First-principles data

According to PBEsol ΔSCF on r²SCAN+rVV10 geometries, a C atom (in C5H5N; bonded to H, N and C, and to Si of the surface) of reacted pyridine (inserted into a surface Si-Si bond) on dimerized Si(100) (2×1) with a monolayer of F, one on each dimer atom (surface concentration Γ = 0.85 nm⁻²) (remark: other products may be lower) has a core-level C 1s binding energy (from the vacuum level of the adsorbate-free surface, calibrated to one measured line) of 291.28 eV.
At the r²SCAN ΔSCF on r²SCAN+rVV10 geometries level, a C atom (in a molecule with no bond to the surface; bonded to 2 H and 2 C) of intact adsorbed Si(nPr)Cl3 on amorphous SiO2 with 4.1 OH per nm² (coverage 0.69 per nm²) (remark: its lab check passed, but had no case like this; one small patch, and a learned potential made the glass; the surface is metastable, as it has a lower form) shows a core-level C 1s binding energy (from the vacuum level of the adsorbate-free surface, calibrated to one measured line) of 290.18 eV.
According to PBEsol ΔSCF on r²SCAN+rVV10 geometries, a C atom (bonded to H and 2 O) of intact adsorbed HCOOH on Mo(110), with half a layer of O in threefold hollows (2×1) (coverage 0.89 per nm²) (remark: at best metastable, as a reacted form is lower) has a core-level C 1s binding energy (from the Fermi level, calibrated to one measured line) of 287.34 eV.
At the r²SCAN ΔSCF on r²SCAN+rVV10 geometries level, a C atom (in C8H13HfO; bonded to H, 2 C and Hf; one of 4 alike) of the adsorbed product of the step O-H* + Hf(MeCp)2Me(OMe) → O-Hf(MeCp)Me(OMe)* + MeCpH on hydroxylated monoclinic HfO2(-111), with 2.3 terminal OH and 2.3 bridging OH per nm² (coverage 0.76 per nm²) (remark: its lab check passed, but had no case like this; the product may have lower forms) shows a core-level C 1s binding energy (from the vacuum level of the adsorbate-free surface, calibrated to one measured line) of 289.56 eV.